First-principles data

## PbSn4S5 [I4/mmm]
MACE-MPA-0 (machine-learned potential) results
volume per atom: 26 Å^3/atom

## YScInN3 [P-3m1], P-3m1 ordering, 0% unlike pairs
PET-OMat-S (machine-learned potential) results
volume per atom: 13 Å^3/atom